DFT results

Calculations on the aqueous reaction of NH₃ with SiF₃–NHSiH₃ (a molecular model of silicon nitride) to cleave the Si–N linkage (3 further explicit waters, etchant at 1 mol/L, associative path) with ωB97M-V/SMD//B3LYP-D4 (remark: this method missed its lab check) yield an electronic energy of the fourth transition state relative to the separated reactants (Si-N breaks) of -81.4 kJ/mol and an electronic energy of the product complex relative to the separated reactants of -118.5 kJ/mol.

With ωB97M-V/SMD//B3LYP-D4, we obtain for the aqueous cleavage of the Zn-O bond of Zn(OH)(H2O)2-OGa(OH)2(H2O) (a cluster model of an oxide of In, Ga, Zn or Sn, such as IGZO or ITO) by oxalic acid (3 further explicit waters, etchant at 1 mol/L, a path on which the metal first binds the new group) (remark: this method missed its lab check; includes the metal's uptake of water; the metal may hold too few waters; forms with a further bridge, which can be much lower, were left out) an electronic energy of the fourth transition state relative to the separated reactants (Zn-O breaks) of -124.8 kJ/mol and an electronic energy of the product complex relative to the separated reactants of -143.7 kJ/mol.

With ωB97M-V/SMD//B3LYP-D4, we obtain for the aqueous GeF₃-OGe(OH)₃ + HF reaction (Ge–O cleavage, GeO₂ cluster model) (3 further explicit waters, etchant at 1 mol/L, associative path) (remark: this method missed its lab check) an electronic energy of the fourth transition state relative to the separated reactants (H transfer) of -107.8 kJ/mol, an electronic energy of the fourth intermediate relative to the separated reactants (adduct) of -112.5 kJ/mol, an electronic energy of the fifth transition state relative to the separated reactants (Ge-O breaks) of -95.0 kJ/mol and an electronic energy of the product complex relative to the separated reactants of -131.8 kJ/mol.

Calculations on hydrolysis of SiF₃–OSiH₃ (a cluster mimicking SiO₂) at the Si–O bond promoted by NH₃(aq) (3 further explicit waters, etchant at 1 mol/L, associative path) with ωB97M-V/SMD//B3LYP-D4 (remark: this method missed its lab check) yield an electronic energy of the fourth transition state relative to the separated reactants (3 H transfers) of -54.5 kJ/mol, an electronic energy of the fourth intermediate relative to the separated reactants (adduct) of -79.2 kJ/mol, an electronic energy of the fifth transition state relative to the separated reactants (Si-O breaks) of -75.8 kJ/mol and an electronic energy of the product complex relative to the separated reactants of -108.2 kJ/mol.